Simulation summary

hexagonal niobium nitride (space group P-6m2), Bi in solid solution, rich limits set by the pure elements or spontaneous vacancies, ignoring other compounds by optB86b-vdW on r2SCAN geometries (remark: the same calculation in r2SCAN missed its lab check) => equilibrium E<sub>a</sub> for Nb-vacancy-assisted diffusion from the ground-state site, Nb-rich 6.21 eV, activation energy for Nb-vacancy-mediated diffusion at equilibrium under N-rich conditions, referenced to the most stable site 3.54 eV